Calculated properties

| formula | space group | case | functional | remark | result |
|---|---|---|---|---|---|
| monoclinic ZrO2 | P21/c | C on O's site next to F on O's site, charge 0, spin 1/2, on the O site with 4 Zr at a mean 2.21 Å and the O site with 3 Zr at a mean 2.09 Å, about C1 symmetry, nucleus: Zr with 6 O at 2.08 to 2.26 Å and 1 C at 2.27 Å, 2.27 Å from the atom with the most spin | HSE06 | this charge is never the stable one; the isotropic part is numerically unsure by about 3 MHz; the isotropic part lacks core polarization | ⁹¹Zr Fermi contact term A_iso -41.4 MHz |
| α-cristobalite SiO2(101) with 4.9 single silanols per nm² | - | band of the Si-O stretch of OH bonded to Si (mixed with the motion of the slab's own bonds; one mode per cell) at the reacting site before the step O-HfCl3* + MeOH → O-HfCl2(OMe)* + HCl (earlier: HfCl4 binds at O-H and loses Cl as HCl), 1.6 nm² cell | rev-vdW-DF2 | not checked against measurements | IR intensity per cell from the dynamic dipole normal to the surface 1.2 km/mol |
| interstitial-type O defect near the boundary of non-crystalline HfO2 on non-crystalline InGaZnO4 | - | 1.1 Å into the amorphous HfO2 from interface 2, bonded to 1 Hf + 1 O + 1 Zn at charge +2, bonded to 3 Hf at charge -2 | TASK | one site in one model; a metastable level in HSE06; the glass itself may hold the carrier; the same calculation in HSE06 missed its lab check | ε(-1/-2) − E_VBM, a-InGaZnO4 0.91 eV |
| monoclinic hafnium oxide | P21/c | niobium-magnesium pair (Nb_Hf–Mg_Hf), ground-state structure at each charge state q | r2SCAN | not checked against measurements | charge-state -1 relaxation volume, Fermi level pinned to the valence band edge -2.8 Å^3; relaxation volume at charge -1, Fermi level at the bottom of the conduction band -3.7 Å^3; strain derivative of the defect formation energy, dE_f/dε, for biaxial tension in the (001) plane, q = -1, EF at the VBM 43 meV/%; strain coefficient of the formation energy for uniaxial stress along [100], tension positive, charge state q = -1, EF = VBM -24 meV/% |
| amorphous In-Ga-Zn-O (In:Ga:Zn = 4:2:3) | - | In atom (neighbours O at 2.11, 2.13, 2.19 and 2.23 Å; nearest metal Ga at 3.12 Å; 2.22 Å from the defect) with the most spin in its sphere at an O vacancy with one H 3.1 Å away (charge 0; as H on metal; the missing O was bonded to 1 In, 1 Ga and 2 Zn; the metals nearest to the vacant site are Zn at 1.9 Å, In at 2.2 Å, In at 2.4 Å, Ga at 2.7 Å and Ga at 3.4 Å) | r2SCAN | a learned potential made the glass; it may ionize in a larger cell; this form is never the stable one in HSE06 | spin-up minus spin-down s-electron count in the atomic PAW sphere 0.101 electrons; on-site p spin magnetisation within the PAW radius 0.058 electrons; nd↑ − nd↓ in the atom's PAW sphere 0.006 electrons |
| ordered Hf0.5Zr0.5O2 | Pc | titanium-magnesium pair (Ti_Hf–Mg_Hf), polar orthorhombic phase, Hf and Zr in alternate (001) planes, charge -1, spin 1/2, about C1 symmetry, nucleus: Hf with 7 O at 2.02 to 2.28 Å, 2.28 Å from the atom with the most spin | HSE06 | this charge is never the stable one; the isotropic part lacks core polarization | ¹⁷⁷Hf A-tensor eigenvalue of smallest magnitude -13.6 MHz; principal component of A(¹⁷⁷Hf) with the second-largest magnitude -14.4 MHz; ¹⁷⁷Hf principal hyperfine coupling constant (largest in magnitude) -16.3 MHz |
| inward diffusive transport of nitrogen at the stepped (10-15)-oriented Ru surface | - | 4.9 at./nm² of adsorbed N (5 per simulation cell), weakest-bound atom migrating from the shallower (≤ 2.15 Å) to the deeper (2.15–4.3 Å) subsurface region, most stable site in each, others as surface spectators | r2SCAN+rVV10 on rescaled rev-vdW-DF2 geometries | not checked against measurements; not the effective barrier, as the route passes a lower minimum that would trap the atom | saddle-point energy relative to the initial site, ZPE not included 2.48 eV |
| the reaction MoO2Br2* → MoO2Br* + Br* on Si-terminated tetragonal MoSi2(112) precovered with 5.6 I per nm² | - | 1.24 nm² cell | harmonic transition-state theory on rev-vdW-DF2 | this method missed its lab check on clean surfaces' barriers; the surface itself rearranges; the layer rearranges into a higher form than its reference, and a lower one may exist; the search may have missed a lower arrangement of the layer; may be too fast, as any rise to the separated fragments isn't counted | log10 of the forward rate constant in s⁻¹ at 200 °C -0.3; log10 of the forward rate constant in s⁻¹ at 300 °C 2.0; log10 of the forward rate constant in s⁻¹ at 400 °C 3.6; log10 of the probability of reaction per impinging gas molecule at 300 °C, provided the layer does not block it 0.0 |
| amorphous InGaZnO4 with a low mass density of 5.53 g cm⁻³ | - | O atom (bonded to 1 Ga and 2 Zn; to 1 In, 1 Ga and 2 Zn without the defect; 2.76 Å from the defect) at an O vacancy with one H 2.7 Å away (charge -1; as H on metal; the missing O was bonded to 1 Ga and 2 Zn; the metals nearest to the vacant site are Ga at 1.4 Å, Zn at 1.8 Å, Ga at 2.9 Å, Zn at 3.4 Å and Ga at 3.7 Å) | r2SCAN | such values missed their lab check; a learned potential made the glass; metals trap two of the electrons, and in HSE06 such forms are almost never as stable as charge +1 | ¹⁷O QCC (C_Q) 4.94 MHz; quadrupole asymmetry parameter η 0.42 |
| Ga2O3 in the amorphous state | - | O atom (neighbours Ga at 1.77 Å (which has 4 O), Ga at 1.78 Å (4 O); 1.89 Å from the defect) at an O vacancy (charge +2; the missing O was bonded to 3 Ga; nearest metals Ga at 2.4 Å, Ga at 2.7 Å, Ga at 2.8 Å, Ga at 3.0 Å and Ga at 3.0 Å) | r2SCAN with half a core hole | such values missed their lab check; a learned potential made the glass | defect-induced shift of the same atom's O K-edge onset -0.82 eV; change in oxygen K-edge X-ray absorption centroid energy from that of the same atom without the defect -0.11 eV |
| interstitial H in amorphous Ga-Zn oxide (Ga:Zn = 1:1) | - | 162-atom sample no. 7 | HISS + transition-state theory with r2SCAN prefactors | a learned potential made the glass; the activation energy is too high, to judge by measurements | activation energy of the defect's diffusivity at charge +1, 100 to 400 °C 1.19 eV; log10 of the diffusion prefactor in cm²/s (charge +1, 100 to 400 °C) -1.9 |
| theta-Al2O3 | C2/m | Ga on Al's site next to interstitial H, charge -1, C1 symmetry, local vibrational mode: the 2nd highest of 3 | r2SCAN | - | vibrational frequency in the harmonic approximation 1814 cm^-1; harmonic vibrational frequency of the deuterated defect (H → D) 1302 cm^-1 |
| Σ9 (221)[1-10] symmetric tilt grain boundary in face-centred cubic Au with Sn replacing Au at the boundary | - | one tin atom for every 0.51 nm² of grain boundary, elongated normal to it at 0 K with transverse dimensions constrained, 76-site bicrystal of least width 5.8 Å, boundaries separated by 13 Å, strain based on the clean bicrystal's length, positive values tensile | PBEsol | not fully relaxed | stress along the loading direction at 13.5% strain 7.2 GPa; stress along the loading direction at 15% strain 7.2 GPa; stress along the loading direction at 18% strain 6.6 GPa; stress along the loading direction at 21% strain 7.2 GPa |
| amorphous In-Ga mixed oxide with a molar In-to-Ga ratio of 1:2 | - | O atom (bonded to 1 In and 2 Ga at 1.84 to 2.16 Å) (the lower in coupling of 2 such), defect-free, melt-quenched sample 5 | LAK on r2SCAN geometries | such values missed their lab check; a learned potential made the glass | ¹⁷O QCC (C_Q) 3.57 MHz |
| the reaction Al(iPr-amd)I* → AlI* + iPr-amd* on Al-terminated Ni2Al3(10-11) | - | iPr-amd: N,N'-diisopropylacetamidinate | harmonic transition-state theory on r2SCAN+rVV10//rev-vdW-DF2 | the same calculation in rev-vdW-DF2 missed its lab check on barriers | log10 of the forward rate constant in s⁻¹ at 200 °C -4.9; log10 of the forward rate constant in s⁻¹ at 300 °C -1.7; log10 of the forward rate constant in s⁻¹ at 400 °C 0.6; 300 °C reverse rate constant per site at unit coverages, log10(k/s⁻¹) -4.4 |
| CCHCH2CHCCH2CH2CO* + O* → CCHCH2CHCCHCH2CO* + OH* step on the (111) surface of Pt | - | - | r2SCAN+rVV10//rev-vdW-DF2 | the same calculation in rev-vdW-DF2 missed its lab check | activation energy relative to the separately adsorbed reactants 1.64 eV |
| MgO | Fm-3m | recoiling Mg atom, bonded to 6 O, 184-atom cell at 0 K, kicked along [-1 0.09 0.76], 37° from pointing at a bonded neighbour, on a line that passes 0.5 Å from the Mg atom 2.9 Å ahead, one trajectory after a recoil of 74 eV | HSE06 on r2SCAN geometries | not checked against measurements | trajectory's peak potential energy above that of the defect-free crystal 44.09 eV |
| uncovered β-Mo2N (001) surface | - | ordered monolayer of the thiol C8H18S (R-SH → RS* + ½ H2, R = octyl), 3.69 × 10¹⁴ molecules/cm², 2 per cell | rev-vdW-DF2 | r2SCAN+rVV10's magnetism here may be an artefact | number of gauche defects in the tails 0 per cell; average number of bonds between adsorbate and surface, Nb 3 per molecule; average S(molecule)–Mo(surface) bond distance 2.56 angstrom |
| SiO2 (nitrided) on SiC (4H polytype, (11-20) plane) | - | added C atom (bonded to 4 C at 1.65 to 1.67 Å; 6.8 Å into the 4H-SiC from the interface) at C on Si's site (charge 0; 6.8 Å into the 4H-SiC from the interface) in a stack | PBEsol ΔSCF on HSE06 geometries | atoms' shifts narrowly missed their lab check; one small model of the interface | C 1s XPS chemical shift from the mean binding energy in the defect-free 4H-SiC interior 3.21 eV; initial-state term of the C 1s XPS chemical shift, measured from the mean peak position within the 4H-SiC of the defect-free model 3.26 eV; final-state (FS) part of the carbon 1s photoemission line shift from the interior average of the 4H-SiC in the absence of the defect -0.05 eV |
| amorphous Ga-Zn mixed oxide with a molar Ga-to-Zn ratio of 5:1 | - | O atom (bonded to 1 Ga and 2 Zn; 3.47 Å from the defect) at interstitial H (charge -1; as a hydroxyl; nearest metals Ga at 2.5 Å, Ga at 2.8 Å, Ga at 2.8 Å, Ga at 2.8 Å and Zn at 3.2 Å) | LAK on r2SCAN geometries | such values missed their lab check; a learned potential made the glass; metals trap two of the electrons | ¹⁷O QCC (C_Q) 4.59 MHz |
| amorphous In-Ga-Zn oxide (In:Ga:Zn = 1:3:2) | - | O atom (bonded to 1 In, 1 Ga and 2 Zn; 3.04 Å from the defect) at an O vacancy (charge 0; the missing O was bonded to 2 Ga and 1 Zn; nearest metals Ga at 1.5 Å, Ga at 1.5 Å, Zn at 2.0 Å, Ga at 2.9 Å and Zn at 3.5 Å) | r2SCAN | such values missed their lab check; a learned potential made the glass | ¹⁷O QCC (C_Q) -2.69 MHz; quadrupole asymmetry parameter η 0.78 |
| gaseous TiPhCl3 | - | name: trichloro(phenyl)titanium | G0W0@ωB97X-D3(BJ)//ωB97X-D3(BJ) | not checked against measurements | binding energy of occupied level 1, counted from the highest, with levels of like energy grouped 9.7 eV; binding energy of occupied level 2, counted from the highest, with levels of like energy grouped 10.6 eV; binding energy of occupied level 3, counted from the highest, with levels of like energy grouped 11.5 eV; binding energy of occupied level 4, counted from the highest, with levels of like energy grouped 12.0 eV; binding energy of occupied level 5, counted from the highest, with levels of like energy grouped 12.5 eV; binding energy of occupied level 6, counted from the highest, with levels of like energy grouped 12.6 eV |
| CH3CH(CH3)OH* → CH3C(CH3)OH* + H* on Mo(110) precovered with 1.7 C6H6/nm² | - | lateral cell area: 1.75 nm² | harmonic transition-state theory on r2SCAN+rVV10//rev-vdW-DF2 | the same calculation in rev-vdW-DF2 missed its lab check on clean surfaces' barriers; may be too fast, as any rise to the separated fragments isn't counted | log10 of the forward rate constant in s⁻¹ at 200 °C 3.8; log10 of the forward rate constant in s⁻¹ at 300 °C 5.4; log10 of the forward rate constant in s⁻¹ at 400 °C 6.5 |
| a 3-atom Re cluster on a free monolayer of MoS2, with one top S in 16 missing | - | lowest form found, unreacted with the surface | rev-vdW-DF2 | the same calculation in r2SCAN+rVV10 missed its lab check; each separated part has a vacancy of its own; rests on an intact structure that is metastable against reacting with the surface; the flat form isn't level | energy gain per atom on clustering of isolated adatoms (positive if clustering is favorable) 0.33 eV; energy required to detach a single atom from the cluster onto the bare surface as an isolated adatom 0.55 eV |
| amorphous In-Zn mixed oxide with a molar In-to-Zn ratio of 1:5 | - | Zn atom (bonded to 3 O; to 4 O without the defect; 1.84 Å from the defect) at an O vacancy (charge 0; the missing O was bonded to 4 Zn; nearest metals Zn at 1.6 Å, Zn at 1.7 Å, Zn at 1.8 Å, Zn at 2.5 Å and In at 3.0 Å) | r2SCAN | not checked against measurements; a learned potential made the glass; it may ionize in a larger cell; with the core hole its sign may differ | Zn 1s binding energy shift in the initial-state approximation, relative to the Zn mean in the pristine film 0.50 eV; initial-state ΔBE(Zn 1s) vs. the same atom without the defect 0.61 eV |
| wurtzite ZnO | P63mc | interstitial Li, charge +1, C3v symmetry, atom: the defect's Li, with 3 O and 6 Zn as neighbours | HSE06 at r2SCAN's lattice | - | largest wavenumber from the one-atom partial Hessian (rest of the lattice frozen) 510 cm^-1 |
| shorted parallel-plate capacitor made of (0001)-oriented WZ Al0.67Sc0.33N and (111)-oriented, titanium-terminated TiN electrodes | - | 8 cation planes thick, ordered alloy with zigzag chains of the rarer cation, rock-salt TiN strained to fit the film, abrupt single-domain model, with Ru in place of the metal of the electrode's first plane at its top interface, polarized toward the top interface, at the interface that the polarization points toward | r2SCAN+rVV10 | not checked against measurements; the electrode is strained by up to 5.6% | areal density of N(film)–Ru(electrode) contacts 3.6 per nm²; shortest distance from a film nitrogen atom to an electrode ruthenium atom 2.30 angstrom; mean contact distance between the film's nitrogen and the electrode's ruthenium atoms 2.30 angstrom; areal density of Al(film)–Ru(electrode) contacts 14.5 per nm²; shortest distance from a film aluminum atom to an electrode ruthenium atom 2.66 angstrom; mean contact distance between the film's aluminum and the electrode's ruthenium atoms 2.70 angstrom |
| GaN (P63mc) with Hf on 2.78% of the Ga sites (1.2×10²¹ cm⁻³) | - | periodic array of neutral dopants, at the undoped r2SCAN lattice, no spin-orbit coupling | TASK on r2SCAN geometries | not checked against measurements | rms electron–impurity matrix element times supercell volume at momentum transfer 0.61 Å⁻¹, 1.21 eV from the band edge 17 eV Å³ |
| short-circuited Au/PbTiO3/Au heterostructure (tetragonal P4mm film, all layers (001)-oriented) | - | 16 cation planes thick, ending in TiO2 below and PbO above, fcc Au strained to fit the film, abrupt single-domain model, polarized toward the top interface, reached by spontaneous reversal from the opposite polarity, at the interface that the polarization points toward | r2SCAN+rVV10 | not checked against measurements; the electrode is strained by up to 5.7%; the film reconstructed here | areal density of Pb(film)–Au(electrode) contacts 6.6 per nm²; shortest distance from a film lead atom to an electrode gold atom 2.80 angstrom; mean contact distance between the film's lead and the electrode's gold atoms 2.80 angstrom |
| zinc-blende Si0.5Ge0.5 | F-43m | oxygen-antimony pair (O_i–Sb_Si), ordered alloy, charge state -1, Cs symmetry | RPBE at r2SCAN's lattice | - | ⟨d(O–Si)⟩ (defect O, 2 neighbors, 64-site cell, 1 k-point) 1.772 angstrom |
| the reaction Ni(tmeda)Cl2* → Ni(tmeda)Cl* + Cl* on Al/Ni-terminated NiAl(110) precovered with 3.0 CH3CH(CH2)CH3 per nm² | - | 1.64 nm² cell, tmeda: tetramethylethylenediamine | r2SCAN+rVV10//rev-vdW-DF2 | the same calculation in rev-vdW-DF2 missed its lab check on clean surfaces' barriers; the barrier may be far too high, as the path may not begin at the reactant's lowest pose; any barrier to entering the layer is left out; may be bound too weakly, as this method favours another spin | apparent activation energy relative to the gas-phase reactant -0.83 eV |
| acetic acid adsorbed on bare zinc-blende ZnS(110) | - | not dissociated, surface concentration 0.82E14 cm-2 | HSE06-D3//r2SCAN+rVV10 | the same calculation in r2SCAN+rVV10 missed its lab check | adsorption energy (negative if bound) -1.06 eV |